DFT results

## YbPd3H (space group Pm-3m)
r2SCAN results
E_form: -0.65 eV per atom

## Zr2AsP (space group R-3m)
r2SCAN+rVV10 results
E_form: -1.44 eV per atom